When Fe on Ga's site with added H near the interface of amorphous SiO2 on amorphous InGaZnO4 (2.6 Å into the amorphous InGaZnO4 from interface 1) is calculated with HSE06 (remark: one site in one model; this method missed its lab check), the isotropic Fe-57 hyperfine coupling of the atom with the most spin (charge state +2) is -16.5 MHz.